Simulation summary

Within LDA, the (100) surface of URu2Si2 (space group I4/mmm) (8.2 Å film) (remark: not the ground state) is found to have a net magnetization of 0.3 μ_B/atom.
The (110) surface of Cr3Si4 (space group I4/mmm) (4.3 Å film) was studied in r2SCAN+rVV10, where its net magnetization equals 0.3 μ_B/atom.
RaRhF6 (space group R-3m) was studied in r2SCAN, where its net magnetization equals 0.1 μ_B/atom.
Fe$_3$Ni$_2$Pt$_4$ (space group Imm2, No. 44) was studied in PBEsol, where its net magnetization equals 1.3 μ_B/atom.
Bi$_2$CeLi$_3$ (space group P-3m1, No. 164) was studied in r2SCAN, where its net magnetization equals 0.2 μ_B/atom.
Within PBEsol, CoNi$_4$Pt$_2$ (space group P-1, No. 2) is found to have a net magnetization of 0.7 μ_B/atom.
Within BEEF-vdW, a film with its surfaces parallel to the (100) planes of Fe$_4$Ge$_2$Y (around 7 angstroms thick, outermost germanium swapped out for tin) is found to have a net magnetization of 0.8 μ_B/atom.
a (100)-oriented Cl$_4$Cs$_2$F$_2$Mn surface (space group I4/mmm, No. 139) (film 13.8 angstroms in thickness) was studied in HSE06, where its net magnetization equals 0.3 μ_B/atom.
Within PBEsol+SOC, Fe$_2$O$_9$SnSr$_3$ (space group P-3m1, No. 164) is found to have a net magnetization of 0.5 μ_B/atom.
Al$_6$MoNb (space group C2/m, No. 12) was studied in SCAN+rVV10, where its net magnetization equals 0.1 μ_B/atom.
Within BEEF-vdW, a (010)-oriented CoNi$_2$Ru$_3$ surface (space group Cm, No. 8) (film 6.5 angstroms in thickness) is found to have a net magnetization of 0.4 μ_B/atom.
a (001)-oriented Fe$_2$IrRh$_6$ surface (space group C2/m, No. 12) (film 12.9 angstroms in thickness) was studied in r2SCAN+rVV10, where its net magnetization equals 0.9 μ_B/atom.